Task: estimate the DFT-r2SCAN result for Y2C3 in I-43d (remark: has imaginary modes).
Answer: largest imaginary phonon frequency -93 cm-1

Q: What does DFT-r2SCAN give for NaBN2H6 in P21/c (remark: without LO-TO splitting)?
A: The top zone-centre optical mode is 3489 cm-1.

Task: estimate the DFT-r2SCAN result for orthorhombic InScMgS4 in Imma.
Answer: per-axis rms displacement of Mg atoms from equilibrium at 0 K 0.061 Å, per-axis rms displacement of Sc atoms from equilibrium at 0 K 0.049 Å, per-axis rms displacement of In atoms from equilibrium at 0 K 0.039 Å and per-axis rms displacement of S atoms from equilibrium at 0 K 0.052 Å

Q: What does r2SCAN+U give for monoclinic KVS2O8 in C2/m (remark: without LO-TO splitting)?
A: The top zone-centre optical mode is 1292 cm-1.

Task: estimate the DFT-PBEsol result for orthorhombic AlPd5 in Pnma.
Answer: temperature coefficient of resistivity at 300 K 0.36 % per K, volume resistivity at 77 K 1.5 μΩ·cm, resistivity of a 8 nm nanowire along the most favorable of the three axes at 300 K 19 μΩ·cm, current-weighted electron mean free path at 300 K 15 nm, Drude momentum relaxation time at 300 K 26 fs and electronic contribution to the thermal conductivity at 300 K (Wiedemann–Franz law) 79 W/m·K

Task: estimate the DFT-r2SCAN result for triclinic Ga2BaSiS6 in P1 (at 600 K).
Answer: lattice thermal conductivity along the a axis within a single 100 nm grain 0.52 W/m·K, intragranular κ_lat along the b axis (grain size 100 nm) 0.57 W/m·K and intragrain lattice thermal conductivity along c for a grain size of 100 nm 0.54 W/m·K

Q: What does r2SCAN+U give for orthorhombic WOF3 in P2_12_12_1 (at 600 K)?
A: The lattice thermal conductivity along the a axis within a single 100 nm grain is 0.94 W/m·K, the intragranular κ_lat along the b axis (grain size 100 nm) is 1.7 W/m·K and the intragrain lattice thermal conductivity along c for a grain size of 100 nm is 1.2 W/m·K.

Task: estimate the DFT-r2SCAN result for orthorhombic AlCr3B4 in Pmmm.
Answer: vibrational Helmholtz free energy at 50 K 88 meV atom⁻¹, vibrational Helmholtz free energy at 100 K 88 meV atom⁻¹, vibrational Helmholtz free energy at 200 K 83 meV atom⁻¹, vibrational Helmholtz free energy at 298 K 73 meV atom⁻¹, vibrational Helmholtz free energy at 600 K 11 meV atom⁻¹ and vibrational Helmholtz free energy at 1000 K -124 meV atom⁻¹

Task: estimate the r2SCAN+rVV10 result for monoclinic SrBa5S6 in C2/m (at 600 K).
Answer: third-order force as a percentage of the second-order force for classical thermal displacements 27 and percent of heat-carrying phonon scattering due to four-phonon processes 11

Q: What does HSE06+SOC give for n-type conduction in tetragonal WZn2SrN4 in I-42m?
A: The thermopower at 300 K for a doping level of 1e+18 cm⁻³ is -474 uV/K, the thermopower at 300 K for a doping level of 1e+19 cm⁻³ is -281 uV/K, the thermopower at 300 K for a doping level of 1e+20 cm⁻³ is -125 uV/K and the thermopower at 300 K for a doping level of 1e+21 cm⁻³ is -43 uV/K.

Q: What does DFT-r2SCAN give for monoclinic ordered AgAlTe0.5S1.5 in C2?
A: The wavenumber of the most intense Raman band is 262 cm-1, the % of total integrated Raman intensity in the dominant peak is 40, the scattering efficiency of the strongest Raman line is 740 ×10⁻⁹ per cm per sr, the Raman efficiency summed over all modes is 1900 ×10⁻⁹ per cm per sr and the average ion-clamped dielectric constant is 5.89.

Q: What does r2SCAN+rVV10 give for CrMoSe4 in P-6m2 (at 300 K)?
A: The third-order force as a percentage of the second-order force for classical thermal displacements is 14, the percent of heat-carrying phonon scattering due to four-phonon processes is 4 and the tunnelling contribution as a percentage of thermal conductivity is 0.00.

Q: What does DFT-r2SCAN give for monoclinic MgCaSrSi2O7 in P2_1 (remark: signs depend on the cell's orientation)?
A: The electro-optic tensor element r61 is -0.04 pm/V and the electro-optic tensor element r52 is 0.02 pm/V.

Task: estimate the r2SCAN+U result for rhombohedral Co2GeO4 in R-3m (at 300 K).
Answer: median mean free path (MFP) of heat-conducting phonons 100 nm, median phonon group velocity (heat-carrying modes) 3.6 km/s and thermal-conductivity-weighted median phonon lifetime 24 ps

Task: estimate the DFT-r2SCAN result for orthorhombic Ag2Ca in Imma.
Answer: λe-ph 0.19, proportion of the total e-ph coupling strength λ carried by the three lowest-lying branches 39 %, Tc 0.00 K, anisotropic superconducting transition temperature 0.00 K, phonon-enhanced Sommerfeld coefficient 2.9 mJ/(K² mol of formula units) and spin-summed density of states at the Fermi energy 0.34 per eV per atom

Task: estimate the DFT-r2SCAN result for cubic AlAgLi2 in F-43m.
Answer: energy below which phonons contribute half of the electrical resistivity at 77 K 12 meV